Simulation summary

trigonal tellurium (ε_[11-20] = -2.25%, uniaxial) was studied in PBE, where its energy relative to the unstrained structure equals 1.485 meV atom⁻¹ and its σ (uniaxial, tension positive) equals -0.501 GPa.
2H-SnS2 (space group P-3m1) (+1% uniaxial strain along [1-100]) was studied in PBEsol+D3, where its energy relative to the unstrained structure equals 0.752 meV atom⁻¹ and its σ (uniaxial, tension positive) equals 1.178 GPa.
anatase titanium dioxide (biaxial ε$_∥$ = +2%, (001) plane) was studied in GFN1-xTB (tight binding), where its energy relative to the unstrained structure equals 5.232 meV atom⁻¹ and its average in-plane stress (σ$_{xx}$ + σ$_{yy}$)/2 (tensile > 0) equals 4.082 GPa.
CoNiRu (space group C2/m) (ε_[010] = -1.5%, uniaxial) was studied in MACE-MPA-0 (machine-learned potential), where its energy relative to the unstrained structure equals 2.320 meV atom⁻¹ and its σ (uniaxial, tension positive) equals -4.217 GPa.
Within PET-OMat-S (machine-learned potential), GeSiO4 (space group P21) (+3% uniaxial strain along [100]) is found to have an energy relative to the unstrained structure of 2.308 meV atom⁻¹ and a σ (uniaxial, tension positive) of 1.612 GPa.
Within MACE-MPA-0 (machine-learned potential), rock-salt indium nitride (ε_[001] = -1.6%, uniaxial) is found to have an energy relative to the unstrained structure of 2.229 meV atom⁻¹ and a σ (uniaxial, tension positive) of -3.528 GPa.
Within PET-OMat-S (machine-learned potential), Zn5S3Se2 (space group R3m) (-1.2% uniaxial strain along [1-100]) is found to have an energy relative to the unstrained structure of 0.795 meV atom⁻¹ and a σ (uniaxial, tension positive) of -0.993 GPa.
Within PBE, WMoO6 (space group Amm2) (+3% uniaxial strain along [010]) is found to have an energy relative to the unstrained structure of 3.656 meV atom⁻¹ and a σ (uniaxial, tension positive) of 2.726 GPa.
Ge$_5$Si$_3$ (space group P3m1) (biaxial ε$_∥$ = +0.5%, (0001) plane) was studied in Tersoff (force field), where its energy relative to the unstrained structure equals 0.629 meV atom⁻¹ and its average in-plane stress (σ$_{xx}$ + σ$_{yy}$)/2 (tensile > 0) equals 0.947 GPa.
Mo$_3$NiRu$_6$ (space group P3m1) (ε_[1-100] = +1%, uniaxial) was studied in PET-OMat-S (machine-learned potential), where its energy relative to the unstrained structure equals 0.748 meV atom⁻¹ and its σ (uniaxial, tension positive) equals 2.446 GPa.
Within rigid-ion Morse (force field), ZnSiO3 (space group C2/m) (+2% uniaxial strain along [010]) (remark: doubtful: it relaxed to a cell whose proportions differ from the given one's by over 8%) is found to have an energy relative to the unstrained structure of 2.308 meV atom⁻¹ and a σ (uniaxial, tension positive) of 3.422 GPa.
boron nitride (space group Fmm2) (biaxial ε$_∥$ = -0.75%, (010) plane) was studied in rev-vdW-DF2, where its energy relative to the unstrained structure equals 3.583 meV atom⁻¹ and its average in-plane stress (σ$_{xx}$ + σ$_{yy}$)/2 (tensile > 0) equals -8.391 GPa.
Within GFN1-xTB (tight binding), GeSi3 (space group Cmcm) (+1.5% uniaxial strain along [001]) is found to have an energy relative to the unstrained structure of 1.770 meV atom⁻¹ and a σ (uniaxial, tension positive) of 1.659 GPa.
löllingite-type ruthenium diarsenide (ε = +1.5% along [010], all other strain components zero) was studied in SevenNet-l3i5 (machine-learned potential), where its energy relative to the unstrained structure equals 3.416 meV atom⁻¹ and its σ (uniaxial, tension positive) equals 4.221 GPa.
AlO$_6$Pb$_2$Ta (space group P4/mmm) (biaxial ε$_∥$ = +1%, (001) plane) was studied in PET-OMAD-S+D3(BJ) (machine-learned potential), where its energy relative to the unstrained structure equals 2.781 meV atom⁻¹ and its average in-plane stress (σ$_{xx}$ + σ$_{yy}$)/2 (tensile > 0) equals 3.676 GPa.
Within GFN1-xTB (tight binding), Bi8Te9 (space group R-3m) (+0.75% biaxial strain in the (0001) plane) is found to have an energy relative to the unstrained structure of 0.526 meV atom⁻¹ and an average in-plane stress (σ$_{xx}$ + σ$_{yy}$)/2 (tensile > 0) of 0.350 GPa.
HfO$_8$Ti$_3$ (space group P2/m) (biaxial ε$_∥$ = +2.4%, (001) plane) was studied in GFN1-xTB (tight binding), where its energy relative to the unstrained structure equals 8.225 meV atom⁻¹ and its average in-plane stress (σ$_{xx}$ + σ$_{yy}$)/2 (tensile > 0) equals 5.543 GPa.
Ni$_5$Pd$_3$ (space group Pm) (biaxial ε$_∥$ = +1.2%, (001) plane) was studied in SevenNet-0 (machine-learned potential), where its energy relative to the unstrained structure equals 3.022 meV atom⁻¹ and its average in-plane stress (σ$_{xx}$ + σ$_{yy}$)/2 (tensile > 0) equals 3.291 GPa.
Within PBEsol, Li4InVO6 (space group Cm) (+1% biaxial strain in the (001) plane) is found to have an energy relative to the unstrained structure of 0.485 meV atom⁻¹ and an average in-plane stress (σ$_{xx}$ + σ$_{yy}$)/2 (tensile > 0) of 0.753 GPa.
Within PET-OMat-S+D3(BJ) (machine-learned potential), La$_2$MgO$_4$ (space group I4/mmm) (biaxial ε$_∥$ = +1.6%, (001) plane) is found to have an energy relative to the unstrained structure of 4.844 meV atom⁻¹ and an average in-plane stress (σ$_{xx}$ + σ$_{yy}$)/2 (tensile > 0) of 3.495 GPa.
Within MACE-MPA-0 (machine-learned potential), CdSe$_3$TeZn$_3$ (space group Cm) (ε = -3.6% along [010], all other strain components zero) is found to have an energy relative to the unstrained structure of 7.960 meV atom⁻¹ and a σ (uniaxial, tension positive) of -2.711 GPa.
Co$_5$NiTi$_4$ (space group P4/mmm) (ε = +2.4% along [100], all other strain components zero) was studied in PET-OMat-S (machine-learned potential), where its energy relative to the unstrained structure equals 4.684 meV atom⁻¹ and its σ (uniaxial, tension positive) equals 4.861 GPa.
TaW$_2$ (space group Fmmm) (ε = +2% along [100], all other strain components zero) was studied in SevenNet-l3i5 (machine-learned potential), where its energy relative to the unstrained structure equals 7.854 meV atom⁻¹ and its σ (uniaxial, tension positive) equals 7.337 GPa.
Within PBEsol, tungsten trioxide (space group P4/nmm) (biaxially strained by -4.5% in the (110) plane, cell otherwise fixed) is found to have an energy relative to the unstrained structure of 112.2 meV atom⁻¹ and an average in-plane stress (σ$_{xx}$ + σ$_{yy}$)/2 (tensile > 0) of -33.14 GPa.